Computed values

- tetragonal Ba2MgPd3Sn4 in P-4m2: DFT-r2SCAN d_NN(Pd–Sn) 2.73 Å, d_NN(Mg–Sn) 2.83 Å, d_NN(Ba–Sn) 3.60 Å
- PdReCl6 in C2/m: r2SCAN+rVV10 d_NN(Re–Cl) 2.31 Å, d_NN(Pd–Cl) 2.33 Å
- hexagonal BiPt3O8 in P6_3mc: DFT-r2SCAN d_NN(Pt–O) 2.00 Å, d_NN(Bi–O) 2.22 Å
- tetragonal Ta2VMo in P4/mmm: DFT-r2SCAN d_NN(Ta–Mo) 2.77 Å, d_NN(Ta–V) 2.78 Å
- Ni(NH3)2Br2 in C2/m: r2SCAN+U+rVV10 d_NN(N–H) 1.02 Å, d_NN(Ni–N) 2.03 Å, d_NN(H–Br) 2.63 Å
- orthorhombic La2CuSi3 in Fmmm: DFT-r2SCAN d_NN(Cu–Si) 2.31 Å, d_NN(La–Si) 3.23 Å
- monoclinic Na2TmSbTe4 in P2/m: r2SCAN+rVV10 d_NN(Tm–Te) 3.05 Å, d_NN(Sb–Te) 3.06 Å, d_NN(Na–Te) 3.20 Å
- triclinic LiUVO6 in P-1: DFT-r2SCAN d_NN(V–O) 1.69 Å, d_NN(U–O) 1.81 Å, d_NN(Li–O) 1.95 Å
- Na3RuO5 in P3121: DFT-r2SCAN d_NN(Ru–O) 1.74 Å, d_NN(Na–O) 2.29 Å
- cubic La4ON3 in Pm-3m: DFT-r2SCAN d_NN(La–N) 2.63 Å, d_NN(La–O) 2.63 Å
- orthorhombic Sc4RhGa3 in Pmm2: DFT-r2SCAN first-neighbor distance r(Ga–Ga) 2.63 Å, d_NN(Sc–Rh) 2.66 Å, d_NN(Rh–Ga) 2.69 Å, d_NN(Sc–Ga) 2.77 Å
- monoclinic SrCa3Cu2O6 in Cm: DFT-r2SCAN d_NN(Cu–O) 1.91 Å, d_NN(Ca–O) 2.34 Å, d_NN(Sr–O) 2.40 Å
- monoclinic TiPd4Pt in C2/m: DFT-r2SCAN d_NN(Ti–Pd) 2.74 Å, d_NN(Pd–Pt) 2.75 Å
- orthorhombic Li2CrO2 in Immm: r2SCAN+U d_NN(Li–O) 1.93 Å, d_NN(Cr–O) 2.01 Å
- RbGdCu2P2 in P-3m1: DFT-r2SCAN d_NN(Cu–P) 2.32 Å, d_NN(Gd–P) 2.95 Å, d_NN(Rb–Cu) 3.51 Å
- cubic ScRhIr6 in Fm-3m: DFT-r2SCAN d_NN(Rh–Ir) 2.74 Å, d_NN(Sc–Ir) 2.74 Å